With HSE06@PBE, we obtain for Ta4Li2O11 (#167) a calculated band gap of 5.3 eV.

Calculations on Al2In2SbPAs2 (#1) (P1 order with 67% unlike pairs) with r2SCAN+D3(BJ) yield a calculated band gap of 1.0 eV.

With GW (G0W0 from PBEsol), we obtain for GaBAs2 (#115) a calculated band gap of 1.0 eV.

Calculations on In3AsSb2 (#44) with DFT (PBEsol) yield a formation energy of -0.1 eV/atom.

Calculations on TeCrO6 (#6) with DFT (PBE) yield a mean electron effective mass of 0.97 m_e.

Calculations on beta-TaNO (P21/c) with SCAN yield a calculated band gap of 2.2 eV. Experimentally, TaNO (P21/c) has a band gap of 2.5 eV (approximate value).

With DFT (PBEsol), we obtain for Ca2Br3Cl (#6) (+2.4% uniaxial strain along [001], other dimensions held) a hole mass (harmonic mean over directions) of 1.539 m_e, an energy relative to the unstrained cell of 1.384 meV/atom and a uniaxial stress, positive in tension of 0.776 GPa.

With DFT (PBE), we obtain for SnGeSc4Te8 (#21) (+3% biaxial strain in the (001) plane, other dimensions held) a mean in-plane stress, positive in tension of 2.628 GPa.